crystal; space group; method; remark; result
Ag2PSe3; P-1; hybrid DFT (HSE06); -; calculated least direct gap 1.54 eV
Ba2CaHgO4; P4/mmm; DFT (r2SCAN); -; energy of formation -2.3 eV/atom
PbEuSe2; P4/mmm; DFT (r2SCAN); -; "density 7.31 g/cm³; energy above competing phases -2 meV/atom; cohesive energy 4.02 eV/atom; states at Fermi level 0.10 per eV per atom"
Na3NbSe4; I-43m; DFT-PBE; -; volume 27 Å³/atom
Cs2CaF4; I4/mmm; DFT-PBE; -; net moment 0.0 μB/atom
CsNi3F12; P-3; r2SCAN+U; the magnetic order is undecided; net moment 0.2 μB/atom
Cs3Co4O12; P-6m2; DFT (r2SCAN); -; calculated band gap 0.0 eV
NiTc2O8; P-3; hybrid DFT (HSE06); -; calculated least direct gap 4.21 eV
TmAg2In; Fm-3m; DFT (r2SCAN); -; energy of formation -0.4 eV/atom
LiMn2SbTe; P4mm; DFT (r2SCAN); -; "largest altermagnetic splitting 0.73 eV; mean altermagnetic splitting 0.186 eV; lead of the best altermagnetic order over the best other 0.7 meV per magnetic atom"
RbNaO; Cmcm; r2SCAN+rVV10; -; volume 21 Å³/atom
Mg7Au; C2/m; DFT (r2SCAN); -; volume 21 Å³/atom
Ba4S3Cl2; R-3m; DFT (r2SCAN); -; energy of formation -2.6 eV/atom
Li4Ni3GaGe2; R3m; DFT (r2SCAN); -; energy of formation -0.3 eV/atom
Li7Ge2O6F3; Cmc21; an optimally tuned hybrid (PBE-based); -; "tuned share of exact exchange at short range 30.5 %; spread of the Wannier function that it's tuned on 0.87 Å²"
Ba3Au; P6322; DFT (r2SCAN); -; "density 4.72 g/cm³; energy above competing phases -15 meV/atom; cohesive energy 2.82 eV/atom; states at Fermi level 0.81 per eV per atom"